rev-vdW-DF2 predicts that an ordered monolayer of the sulfonic acid C12H26O3S (R-SO3H → RSO3* + H*, R = dodecyl, H* on a surface anion) on bare rutile GeO2(110) (grafting density 4.2 molecules/nm², 3 per simulation cell) (remark: sensitive to the slab's thickness; not every molecule is bonded to the surface) has a number of gauche bonds in the tails of 0 per cell, a mean number of bonds to the surface of 1.33 per molecule and a mean bond length from the molecule's O to the surface's Ge of 2.00 Å.
rev-vdW-DF2 predicts that an ordered monolayer of the alcohol C10H5F17O (R-OH → RO* + ½ H2, R = 1H,1H,2H,2H-perfluorodecyl) on adsorbate-free W(110) surface (grafting density 2.83 molecules/nm², 1 per simulation cell) has a number of gauche bonds in the tails of 0 per cell, a mean number of bonds to the surface of 3 per molecule and a mean bond length from the molecule's O to the surface's W of 2.22 Å.
rev-vdW-DF2 predicts that an ordered monolayer of the amine C12H27N (R-NH2 → RNH2*, R = dodecyl) on clean (1-102) facet of α-phase Al2O3 (grafting density 2.74 molecules/nm², 2 per simulation cell) has a number of gauche bonds in the tails of 1 per cell, a mean number of bonds to the surface of 1 per molecule and a mean bond length from the molecule's N to the surface's Al of 2.01 Å.
rev-vdW-DF2 gives an ordered monolayer of the alcohol C8H18O (R-OH → RO* + H*, R = octyl, H* on a surface anion) on pristine (010) surface of β-Ga2O3 (grafting density 4.37 molecules/nm², 3 per simulation cell) a number of gauche bonds in the tails of 0 per cell, a mean number of bonds to the surface of 1.33 per molecule and a mean bond length from the molecule's O to the surface's Ga of 1.93 Å.